the reaction CH3CH2I* → C2H5* + I* on Mo(110) precovered with 3.6 PF3 per nm², 1.12 nm² cell | harmonic transition-state theory on RPBE//rev-vdW-DF2 (remark: any barrier to entering the layer is left out; further bonds break past the saddle) | log₁₀ of the reaction probability per gas-surface collision at 300 °C, without blocking by the layer -0.4
dissociation of adsorbed Si3H8 into adsorbed SiH3SiH2 and SiH3 on the Co/Si-terminated CoSi(100) surface bearing 3.4 CH2CHCH2 per nm², 1.17 nm² cell | harmonic transition-state theory on rev-vdW-DF2 (remark: this method missed its lab check on clean surfaces' barriers; the barrier may be far too high, as the path may not begin at the reactant's lowest pose; the layer rearranges into a higher form than its reference, and a lower one may exist; a lower path, on which other bonds change too, may exist) | log₁₀ of the reaction probability per gas-surface collision at 300 °C, without blocking by the layer -13.8
the reaction H2O2* → 2 OH* on Rh(111) precovered with 1.9 (MeCp) per nm², 1.57 nm² cell | harmonic transition-state theory on rev-vdW-DF2 (remark: this method missed its lab check on clean surfaces' barriers; any barrier to entering the layer is left out) | log₁₀ of the reaction probability per gas-surface collision at 300 °C, without blocking by the layer 0.0
H loss from SiH2Cl2* to give SiHCl2* and H* on the Si-terminated (110) facet of Mo3Si already carrying 8.9 Cl adatoms per nm², 1.35 nm² cell | harmonic transition-state theory on rev-vdW-DF2 (remark: this method missed its lab check on clean surfaces' barriers; the barrier may be too low, as DFT didn't follow the whole path) | log₁₀ of the reaction probability per gas-surface collision at 300 °C, without blocking by the layer -19.4
HCOOH* dissociation into HCO* and OH* on Ru(0001) with 2.0 preadsorbed CH2CHCHCH2 per nm², 1.02 nm² cell | harmonic transition-state theory on RPBE//rev-vdW-DF2 (remark: any barrier to entering the layer is left out) | log₁₀ of the reaction probability per gas-surface collision at 300 °C, without blocking by the layer -8.9
reaction NiCp(NO)* → Ni(Cp)* + NO* on Ni/Si-terminated NiSi(111) precovered with 2.6 N(CH3)2 per nm², 1.16 nm² cell | harmonic transition-state theory on rev-vdW-DF2 (remark: this method missed its lab check on clean surfaces' barriers; the layer rearranges into a higher form than its reference, and a lower one may exist; may be too fast, as any rise to the separated fragments isn't counted) | log₁₀ of the reaction probability per gas-surface collision at 300 °C, without blocking by the layer 0.0
the reaction SiH3N(CH3)2* → N(CH3)2* + SiH3* on Si-terminated TaSi2(10-12) precovered with 15.7 F per nm², 1.53 nm² cell | harmonic transition-state theory on RPBE//rev-vdW-DF2 (remark: the layer has a lower arrangement that the search missed; the barrier may be too high, as the path starts above the reactants' lowest state; the surface itself rearranges; counts from the reactant's rearranged layer; the top may be too high, as its layer is in a higher form than the reactant's; the search may have missed a lower arrangement of the layer; may include a further rebuilding of the surface; only an estimate, as no saddle converged; may be too fast, as any rise to the separated fragments isn't counted) | log₁₀ of the reaction probability per gas-surface collision at 300 °C, without blocking by the layer -30.4
the reaction Co(CO)3(NO)* → Co(CO)2(NO)* + CO* on Al/Co-terminated CoAl(110) precovered with 4.4 CH3 per nm², 0.91 nm² cell | harmonic transition-state theory on r2SCAN+rVV10//rev-vdW-DF2 (remark: the same calculation in rev-vdW-DF2 missed its lab check on clean surfaces' barriers; the saddle has no imaginary mode on a rigid slab; the layer rearranges into a higher form than its reference, and a lower one may exist; the slab's lower magnetic state isn't used; may be too fast, as any rise to the separated fragments isn't counted; further bonds break past the saddle) | log₁₀ of the reaction probability per gas-surface collision at 300 °C, without blocking by the layer 0.0
the reaction WO2Cl2* → WO2Cl* + Cl* on Si-terminated tetragonal WSi2(112) precovered with 12.1 O per nm², 1.24 nm² cell | harmonic transition-state theory on rev-vdW-DF2 (remark: this method missed its lab check on clean surfaces' barriers; the saddle has no imaginary mode on a rigid slab; the surface itself rearranges; the layer rearranges into a higher form than its reference, and a lower one may exist; may include a further rebuilding of the surface; may be too fast, as any rise to the separated fragments isn't counted) | log₁₀ of the reaction probability per gas-surface collision at 300 °C, without blocking by the layer -8.1
splitting of adsorbed AlH(CH3)2 into adsorbed Al(CH3)2 and one hydrogen adatom on the Al-terminated (001) face of theta-phase CuAl2 precovered with iodine at an areal density of 6.8 atoms/nm², 1.46 nm² cell | harmonic transition-state theory on RPBE//rev-vdW-DF2 (remark: the surface itself rearranges; the layer rearranges into a higher form than its reference, and a lower one may exist; any barrier to entering the layer is left out) | log₁₀ of the reaction probability per gas-surface collision at 300 °C, without blocking by the layer -10.9
reaction TiCpCl3* → TiCl3* + (Cp)* on Si-terminated C54-TiSi2(111) precovered with 17.6 Ti per nm², 1.36 nm² cell | harmonic transition-state theory on optB88-vdW//rev-vdW-DF2 (remark: the same calculation in rev-vdW-DF2 missed its lab check on clean surfaces' barriers; DFT didn't follow the whole path; may be too fast, as any rise to the separated fragments isn't counted) | log10 of the reactive sticking coefficient at 300 °C 0.0
reaction Ir(C2H4)2(Cp)* → Ir(C2H4)2* + (Cp)* on Ir(111) precovered with 5.6 NH per nm², 1.61 nm² cell | harmonic transition-state theory on rev-vdW-DF2 (remark: this method missed its lab check on clean surfaces' barriers; counts from the reactant's rearranged layer; the search may have missed a lower arrangement of the layer; a lower path, on which other bonds change too, may exist; the saddle is mainly another motion than the bond's breaking; may be too fast, as any rise to the separated fragments isn't counted) | log₁₀ of the reaction probability per gas-surface collision at 300 °C, without blocking by the layer -13.6
AlCl3(ad) → AlCl2(ad) + Cl(ad) on Al/Ir-terminated IrAl(110) precovered with 9.8 × 10¹⁴ F atoms/cm², 1.02 nm² cell | harmonic transition-state theory on r2SCAN+rVV10//rev-vdW-DF2 (remark: the same calculation in rev-vdW-DF2 missed its lab check on clean surfaces' barriers; the layer has a lower arrangement that the search missed; the surface itself rearranges; counts from the reactant's rearranged layer; the search may have missed a lower arrangement of the layer; may include a further rebuilding of the surface; any barrier to entering the layer is left out; may be too fast, as any rise to the separated fragments isn't counted) | log₁₀ of the reaction probability per gas-surface collision at 300 °C, without blocking by the layer 0.0
reaction AlH2(iPr-amd)* → AlH2* + iPr-amd* on Cu(111), iPr-amd: N,N'-diisopropylacetamidinate | harmonic transition-state theory on r2SCAN+rVV10//rev-vdW-DF2 (remark: the same calculation in rev-vdW-DF2 missed its lab check on barriers; only an estimate, as no saddle converged) | log10 of the reactive sticking coefficient at 300 °C -2.9
reaction Sc(Me-amd)3* → Sc(Me-amd)2* + Me-amd* on Al/Sc-terminated Al3Sc(111) precovered with 2.0 Me-amd per nm², 2.03 nm² cell, Me-amd: N,N'-dimethylacetamidinate | harmonic transition-state theory on optB88-vdW//rev-vdW-DF2 (remark: the same calculation in rev-vdW-DF2 missed its lab check on clean surfaces' barriers; the layer rearranges into a higher form than its reference, and a lower one may exist; any barrier to entering the layer is left out; may be too fast, as any rise to the separated fragments isn't counted) | log₁₀ of the reaction probability per gas-surface collision at 300 °C, without blocking by the layer -9.4
reaction Pt(CH3)2(CO)2* → Pt(CH3)2(CO)* + CO* on Si-terminated PtSi(011) (axes b < a < c) precovered with 5.7 Cl per nm², 1.58 nm² cell | harmonic transition-state theory on r2SCAN+rVV10//rev-vdW-DF2 (remark: the same calculation in rev-vdW-DF2 missed its lab check on clean surfaces' barriers; may be too fast, as any rise to the separated fragments isn't counted) | log₁₀ of the reaction probability per gas-surface collision at 300 °C, without blocking by the layer -11.0
reaction Co(Me-amd)2* → Co(Me-amd)* + Me-amd* on Si-terminated CoSi2(111) precovered with 5.4 CH3 per nm², 1.49 nm² cell, Me-amd: N,N'-dimethylacetamidinate | harmonic transition-state theory on rev-vdW-DF2 (remark: this method missed its lab check on clean surfaces' barriers; the barrier may be far too high, as the path may not begin at the reactant's lowest pose; the surface itself rearranges; the barrier may be far too high, as the top wasn't joined to the reactant; no saddle, as the path falls straight to the products; may be too fast, as any rise to the separated fragments isn't counted) | log₁₀ of the reaction probability per gas-surface collision at 300 °C, without blocking by the layer 0.0
Ni(PF3)4(ads) → Ni(PF3)3(ads) + PF3(ads) on mixed-terminated (Al/Ni) NiAl(110) | harmonic transition-state theory on rev-vdW-DF2 (remark: this method missed its lab check on barriers) | log10 of the reactive sticking coefficient at 300 °C -11.0
reaction AlI3* → AlI2* + I* on Al-terminated γ-TiAl(110) precovered with 3.7 CH3CH(CH3)O per nm², 1.37 nm² cell | harmonic transition-state theory on r2SCAN+rVV10//rev-vdW-DF2 (remark: the same calculation in rev-vdW-DF2 missed its lab check on clean surfaces' barriers; the saddle has no imaginary mode on a rigid slab; the layer rearranges into a higher form than its reference, and a lower one may exist; the search may have missed a lower arrangement of the layer; the barrier may be too low, as DFT didn't follow the whole path; any barrier to entering the layer is left out; an earlier saddle may be higher; the slab's lower magnetic state isn't used; may be too fast, as any rise to the separated fragments isn't counted) | log₁₀ of the reaction probability per gas-surface collision at 300 °C, without blocking by the layer -0.1